Compound, Space group, System, Theory, Remark, Magnetization M [μB per atom]
Co3NbTi2, Amm2, at 10 GPa, PBEsol, -, 0.4
CoMn3Ni4, P4/mmm, -3% biaxial strain in the (001) plane, r2SCAN+SOC, -, 1.3
RuCo4Cu4, I4/mmm, -, r2SCAN+rVV10, -, 1.0
double perovskite barium manganese tungstate, Fm-3m, -, HSEsol, not the ground state, 0.5
LaCrCl2F4, I4/mmm, +2% biaxial strain in the (001) plane, PBEsol+SOC, -, 0.4
MnSe4TeZn4, I-4, -, LDA, -, 0.5
O3TiV, R3c, -, PBEsol+U, -, 0.0
CrSe4Zn3, P-43m, spins ferromagnetic, r²SCAN, -, 0.5